DFT results

Q: What does r2SCAN give for YVO4 (P2/c)?
A: The energy of formation is -3.3 eV/atom.

Task: estimate the PBEsol result for Au₄SrAs₂ (R-3m).
Answer: elastic constant C33 89.40 GPa, elastic constant C44 12.71 GPa, Poisson's ratio (Hill average) 0.411, longitudinal speed of sound in a polycrystal 2.879 km/s, transverse speed of sound in a polycrystal 1.121 km/s and elastic Debye temperature 138.8 K